First-principles data

Compound, Space group, Functional, Unscreened plasma frequency [eV], √⟨v_F²⟩ [×10⁵ m/s], ρ_0 × λ [×10⁻¹⁶ Ω m²], Smallest principal plasma frequency [eV], "ω_p,max [eV]", Product of bulk resistivity and mean free path (ρ_0λ) along the optimal axis [×10⁻¹⁶ Ω m²]
Ga3NiCa3Ge2, P-62m, DFT (r2SCAN), 3.39, 5.67, 26.0, 2.92, 3.61, 24.2